Simulation summary

compound & space group & method & atomic volume [Å^3/atom] \\
\hline
Sc3C2Cl & #164 & AM05 & 15 \\
NaLaZr2O6 & P4/mmm & PBEsol & 14 \\